DFT results

In₃B₂NAs₄ (R3m) by DFT-PBEsol → volume 19.2 Å³ per atom
LuScSi₂O₇ (C2) by DFT-r2SCAN → volume 12.0 Å³ per atom
BaAlAgGe₂ (I4̄m2) by DFT-PBEsol → volume 21.9 Å³ per atom
BaCaCu₂P₂ (P3̄m1) by r2SCAN+SOC → volume 20.7 Å³ per atom